DFT results

## SnVO4 [#65]
r2SCAN+U+rVV10 results
enthalpy of formation: -2.20 eV atom⁻¹

## Rb2TiAs2O8 [#62]
DFT-r2SCAN results
enthalpy of formation: -2.04 eV atom⁻¹

## Zr2TlC MAX phase
DFT-r2SCAN results
enthalpy of formation: -0.75 eV atom⁻¹

## BiIn3S6 [#11]
r2SCAN+rVV10 results
enthalpy of formation: -0.67 eV atom⁻¹